We ran r2SCAN+rVV10 on the (110) face of PbTe (#225) (slab thickness = 13.5 Å) and found that its surface energy is 0.4 J m-2.

We ran RPBE on the (11-20) face of AuAgAl (#160) (slab thickness = 4.4 Å) (remark: doubtful: it includes the strain energy of another functional's geometry) and found that its surface energy is 0.7 J m-2.

We ran GGA-PBE on the (010) face of TaNbP4 (#8) (slab thickness = 6.5 Å) (remark: doubtful: it includes the strain energy of another functional's geometry) and found that its surface energy is 1.9 J m-2.

When the (001) surface of LaNbO4 (I41/a) (11.5 Å film) is calculated with GGA-PBEsol, the surface energy is 0.7 J m-2.

When the (10-10) surface of PbS (P63mc) (7.1 Å film) is calculated with r²SCAN (remark: doubtful: it includes the strain energy of another functional's geometry), the surface energy is 0.3 J m-2.

We ran RPBE on the (010) face of HfTiSi4 (#38) (slab thickness = 7.2 Å) (remark: doubtful: it includes the strain energy of another functional's geometry) and found that its surface energy is 1.7 J m-2.

When the (100) face of Cd2SeS (#31) (slab thickness = 8.6 Å) is calculated with PET-MAD-S 1.6+D3(BJ) (machine-learned potential), the surface energy is 0.5 J m-2.

We ran GGA-PBE on the (11-20) surface of TaNbN2 (P-6m2) (4.4 Å film) (remark: doubtful: it includes the strain energy of another functional's geometry) and found that its surface energy is 2.5 J m-2.

We ran GGA-PBEsol on the (110) face of zinc-blende GaBi (#216) (slab thickness = 13.4 Å) and found that its surface energy is 0.4 J m-2.

When the (110) face of Sc4AlN5 (#139) (slab thickness = 4.5 Å) is calculated with LDA (remark: doubtful: it includes the strain energy of another functional's geometry), the surface energy is 1.6 J m-2.

We ran GGA-PBE on the (110) face of chalcopyrite-type ZnSnSb2 (slab thickness = 4.5 Å) and found that its surface energy is 0.4 J m-2.

When the (11-20) face of LiFeN (#186) (slab thickness = 5.9 Å) is calculated with GGA-PBEsol (remark: doubtful), the surface energy is 1.9 J m-2.

When the (11-20) face of CuInSe2 (#160) (slab thickness = 8.3 Å) is calculated with PET-MAD-S 1.6 (machine-learned potential), the surface energy is 0.4 J m-2.

When the (110) face of zinc-blende ZnSe (slab thickness = 16.2 Å) is calculated with LDA+U (remark: doubtful: it includes the strain energy of another functional's geometry), the surface energy is 0.5 J m-2. In the lab, it shows a surface energy of 0.6 J/m² ((110) face, fracture energy, fracture experiments).

When the (11-20) face of hcp Y (#194) (slab thickness = 7.2 Å) is calculated with PET-MAD-S 1.6 (machine-learned potential), the surface energy is 1.1 J m-2.

When the (110) face of TiW6 (#12) (slab thickness = 4.3 Å) is calculated with EAM (force field), the surface energy is 2.7 J m-2.

We ran r²SCAN on the (001) face of WMo2 (#63) (slab thickness = 4.4 Å) (remark: doubtful: it includes the strain energy of another functional's geometry) and found that its surface energy is 3.1 J m-2.

We ran PBEsol+D3(BJ) on the (101) face of CuO (#131) (slab thickness = 10.1 Å) (remark: doubtful: it includes the strain energy of another functional's geometry) and found that its surface energy is 1.1 J m-2.

When the (001) face of monoclinic ZnWO4 (slab thickness = 12.3 Å) is calculated with r²SCAN, the surface energy is 1.2 J m-2.

When the (110) face of NbRh (#123) (slab thickness = 6.0 Å) is calculated with r²SCAN, the surface energy is 2.6 J m-2.

When the (111) face of L12 MnNi3 (slab thickness = 4.0 Å) is calculated with GGA-PBEsol, the surface energy is 2.3 J m-2.

We ran GGA-PBE on the (010) face of Mg2CdO3 (#71) (slab thickness = 6.7 Å) (remark: doubtful: it includes the strain energy of another functional's geometry) and found that its surface energy is 0.6 J m-2.

When the (001) face of Cd3SSe2 (#71) (slab thickness = 17.7 Å) is calculated with PET-MAD-S 1.6 (machine-learned potential), the surface energy is 0.6 J m-2.

We ran SevenNet-l3i5 (machine-learned potential) on the (100) face of FeB-type HfSi (slab thickness = 10.3 Å) and found that its surface energy is 2.2 J m-2.

We ran GGA-PBEsol on the (11-20) surface of MgZn3O4 (R3m) (4.8 Å film) and found that its surface energy is 1.2 J m-2.

We ran LAK on the (100) face of ZrO2 (#137) (slab thickness = 10.8 Å) (remark: doubtful: it includes the strain energy of another functional's geometry) and found that its surface energy is 1.3 J m-2. In the lab, ZrO2 (tetragonal, P42/nmc) shows a mean surface energy of 0.9 J/m² (powder, nanostructure, surface enthalpy, nanocrystalline, area from XRD crystallite size, oxide melt solution calorimetry).

When the (11-20) surface of In2Bi (P63/mmc) (8.1 Å film) is calculated with GGA-PBEsol, the surface energy is 0.4 J m-2.

We ran GGA-PBEsol on the (100) face of rammelsbergite (NiAs2) (#58) (slab thickness = 11.7 Å) and found that its surface energy is 1.5 J m-2.

We ran PET-OMAD-S (machine-learned potential) on the (110) face of KInS2 (#122) (slab thickness = 5.1 Å) and found that its surface energy is 0.2 J m-2.

We ran GGA-PBE on the (010) surface of TiMo4 (Fmmm) (4.5 Å film) and found that its surface energy is 2.6 J m-2.

We ran GGA-PBEsol on the (001) face of Co2GeSi (#4) (slab thickness = 13.5 Å) and found that its surface energy is 2.2 J m-2.

We ran GGA-PBEsol on the (100) face of CoNi2 (#12) (slab thickness = 6.0 Å) and found that its surface energy is 2.5 J m-2.